compound & space group & method & result \\
\hline
cubic NbAlCa2O6 & Fm-3m & HSE06 & density ρ 4.383 g/cc; mean nearest-neighbour distance 2.050 Å; cell parameter a 7.655 Å; average nearest-neighbor distance around Ca (CN = 12) 2.707 Å \\
rhombohedral GaYN2 & R3m & r2SCAN & density ρ 5.269 g/cc; mean nearest-neighbour distance 2.048 Å; cell parameter a 3.445 Å; lattice parameter c 34.35 Å; average distance from the Y site to its 4 nearest neighbors 2.213 Å \\
Cd2Zn3S5 & Imm2 & r2SCAN & density ρ 4.446 g/cc; mean nearest-neighbour distance 2.376 Å; cell parameter a 3.920 Å; lattice constant b 19.69 Å; lattice parameter c 5.624 Å; average distance from the S site to its 4 nearest neighbors 2.420 Å \\
AgScMnCl6 & P312 & HSE06 & density ρ 3.165 g/cc; mean nearest-neighbour distance 2.537 Å; cell parameter a 6.464 Å; lattice parameter c 6.096 Å; average distance from the Ag site to its 6 nearest neighbors 2.826 Å \\
orthorhombic Pb3Ge2Si & Imm2 & r2SCAN & density ρ 7.101 g/cc; mean nearest-neighbour distance 2.568 Å; cell parameter a 4.451 Å; lattice constant b 13.21 Å; lattice parameter c 6.322 Å; average distance from the Pb site to its 4 nearest neighbors 2.825 Å \\
PdCuGa2 & Fm-3m & r2SCAN & density ρ 9.172 g/cc; mean nearest-neighbour distance 2.630 Å; cell parameter a 6.074 Å; average distance from the Ga site to its 8 nearest neighbors 2.630 Å \\
tetragonal PtPd2Nb & I4/mmm & r2SCAN & density ρ 13.49 g/cc; mean nearest-neighbour distance 2.751 Å; average nearest-neighbor distance around Pd (CN = 12) 2.794 Å; average nearest-neighbor distance around Pt (CN = 12) 2.794 Å \\
HfNbP2 & R3m & r2SCAN & density ρ 8.124 g/cc; mean nearest-neighbour distance 2.540 Å; cell parameter a 3.560 Å; average distance from the Hf site to its 6 nearest neighbors 2.598 Å \\